* Pb6Cd4Se4TeS5 (Pm): TASK hole mass (harmonic mean over directions) 0.326 m_e
* BaBi₂In₂O₇ (R32, no. 155): PBEsol (remark: doubtful) hole mass (harmonic mean over directions) 2.942 m_e
* TiMnPtAl (F4̄3m, no. 216): PBEsol (remark: doubtful: the gap is so narrow that the bands may be inverted) hole mass (harmonic mean over directions) 0.289 m_e
* Ba2PbS3 (P-3m1): PBEsol (remark: doubtful) hole mass (harmonic mean over directions) 0.813 m_e